DFT results

tetragonal TaNbCo6Al4 (No. 139) | DFT (PBEsol) | heat of formation -0.5 eV atom⁻¹
orthorhombic Ga3AlP2As2 (No. 42) | HSE06 hybrid DFT | heat of formation -0.5 eV atom⁻¹
cubic HfSe (No. 216) | DFT-LDA | heat of formation -0.4 eV atom⁻¹
rhombohedral Ge2Si3 (No. 160) | PET-MAD-S 1.6 (machine-learned potential) | heat of formation 0.0 eV atom⁻¹
Ga2Y2BN5 (Imm2) | vdW-DF-C09 (remark: doubtful: it includes the strain energy of another functional's geometry) | heat of formation -0.9 eV atom⁻¹
tetragonal Au4In2SnBi3Sb2 (No. 121) | DFT (PBEsol) | heat of formation -0.1 eV atom⁻¹
monoclinic La3LuN2Se2F2 (No. 8) | DFT (PBEsol) | heat of formation -2.4 eV atom⁻¹
orthorhombic BaIn2Te4 (No. 66) | r2SCAN meta-GGA | heat of formation -1.0 eV atom⁻¹